Crystal & Symmetry & System & Theory & Remark & Result \\
\hline
monoclinic ZrPtS$_{3}$Se & Cm, no. 8 & - & rVV10 & - & bulk modulus 38 GPa \\
tetragonal Rh$_{2}$PdZn$_{3}$ & P4/mmm, no. 123 & +1% biaxial strain in the (100) plane & r2SCAN+D3(BJ)-ATM & - & volume 13.5 Å³/atom \\
tetragonal RbCaH$_{2}$F & P4/mmm, no. 123 & +1.6% uniaxial strain along [100] & N12 & - & lowest optical phonon at the zone centre (negative if imaginary) 59.95 cm⁻¹; mean electronic relative permittivity 2.741; long-wavelength refractive index (mean over directions) 1.656 \\
tetragonal Ta$_{2}$Mo$_{2}$GeSi & P4mm, no. 99 & - & SevenNet-0 (machine-learned potential) & without LO-TO splitting & top optical phonon 380 cm-1 \\
rhombohedral TlNbO$_{3}$ & R3m, no. 160 & - & MACE-MPA-0 (machine-learned potential) & - & elastic constant C11 159.1 GPa; elastic constant C12 78.75 GPa; elastic constant C13 49.23 GPa; elastic constant C33 156.0 GPa; elastic constant C44 5.00 GPa \\
monoclinic Mg$_{4}$BiSbN$_{6}$ & Cm, no. 8 & - & TASK & - & computed band gap 1.84 eV \\
orthorhombic ordered In$_{0.8}$Al$_{0.2}$N & Imm2, no. 44 & - & r²SCAN & - & volume 14.4 Å³/atom \\
orthorhombic CuPS & Pnma, no. 62 & - & PBEsol & - & lowest optical phonon at the zone centre (negative if imaginary) 58.33 cm⁻¹ \\